{"compound": "cadmium zinc mercury sulfide Cd2ZnHgS4", "space_group": "Pm", "system": "1:1 superlattice", "method": "LDA", "calculated band-gap energy [eV]": 0.45}
{"compound": "silver gallium sulfide AgGaS2", "space_group": "P3m1", "method": "AFQMC", "cohesive energy of the solid [eV/atom]": 3.483}